DFT results

| crystal | symmetry | theory | result |
|---|---|---|---|
| La4GeBi2 | I-42d | r2SCAN+rVV10 | mean Bader charge (La) 1.30 e; mean Bader charge (Ge) -1.94 e; mean Bader charge (Bi) -1.64 e |
| Rb2CrBr2Cl2 | Cmce | r2SCAN+U+rVV10 | mean Bader charge (Rb) 0.86 e; mean Bader charge (Cr) 1.34 e; mean Bader charge (Br) -0.75 e; mean Bader charge (Cl) -0.78 e |
| Cs3BiBr6 (cesium hexabromobismuthate(III)) | P42/m | r2SCAN+rVV10 | mean Bader charge (Cs) 0.85 e; mean Bader charge (Bi) 1.52 e; mean Bader charge (Br) -0.68 e |
| Rb4BiF | Cmcm | r2SCAN+rVV10 | mean Bader charge (Rb) 0.72 e; mean Bader charge (Bi) -1.98 e; mean Bader charge (F) -0.89 e |
| Fe6CoGe | R-3m | r2SCAN | mean Bader charge (Fe) 0.11 e; mean Bader charge (Co) -0.23 e; mean Bader charge (Ge) -0.40 e |
| TiNiIrGa | F-43m | r2SCAN | mean Bader charge (Ti) 1.50 e; mean Bader charge (Ni) -0.25 e; mean Bader charge (Ir) -1.67 e; mean Bader charge (Ga) 0.42 e |
| NaAg2TcBr8 | P2/m | r2SCAN+rVV10 | mean Bader charge (Na) 0.87 e; mean Bader charge (Ag) 0.59 e; mean Bader charge (Tc) 1.42 e; mean Bader charge (Br) -0.43 e |
| PtCuAgIn | F-43m | r2SCAN | mean Bader charge (Pt) -0.95 e; mean Bader charge (Cu) 0.23 e; mean Bader charge (Ag) -0.07 e; mean Bader charge (In) 0.79 e |